First-principles data

Task: estimate the HSE06 hybrid DFT result for N substituting for S (site 2 of 3) in Pb6S5Se (space group P-3m1) (1 in 15).
Answer: calculated widest gap near the Fermi level 0.620 eV

Q: What does MACE-MPA-0+D3(BJ) (machine-learned potential) give for the Sb$_{Se}$ defect (site 3 of 7) in ordered In$_{0.125}$Ga$_{0.875}$Te$_{0.125}$Se$_{0.875}$ (space group P3m1, #156) (1 of 21 replaced)?
A: The substitution energy is 1.46 eV.

Q: What does HSE06 hybrid DFT give for Ni$_5$FeMn$_4$ (space group C2/m, #12)?
A: The density of states within about 0.2 eV of the Fermi level is 0.189 states/eV per atom, the spin polarisation near the Fermi level is 27.14 % and the largest spin moment on one atom is 4.005 μB.

Q: What does HSE06+D3 give for a two-dimensional (2D) nanosheet of AlSCl (space group P3m1, #156) (2 ML)?
A: The cleavage energy is 0.25 J/m².

Q: What does r2SCAN meta-GGA give for the neutral Vac$_{Al}$ defect (6-fold site) in Al$_5$NiLa$_3$ (space group P31m, #157) (periodic cell with 27 atoms)?
A: The mean outward shift of the defect site's first shell of neighbours is 0.172 Å and the largest shift of a host atom is 0.325 Å.

Q: What does GGA-PBEsol give for LaBiO2Se (space group P21/m)?
A: The shear modulus (Hill average) is 19.60 GPa, the Young's modulus (Hill average) is 54.35 GPa, the Poisson's ratio (Hill average) is 0.387, the longitudinal speed of sound in a polycrystal is 3.789 km/s, the transverse speed of sound in a polycrystal is 1.630 km/s and the elastic Debye temperature is 199.8 K.

Q: What does HSE06 hybrid DFT give for calcium yttrium palladium germanide (CaYPd5Ge2) (space group P4/mmm)?
A: The density of states within about 0.4 eV of the Fermi level is 0.390 states/eV per atom.

Task: estimate the GGA-PBEsol result for the (10-10) surface of CaMgCu (space group P-62m) (13.0 Å film) (remark: doubtful).
Answer: density of states within about 0.2 eV of the Fermi level 0.648 states/eV per atom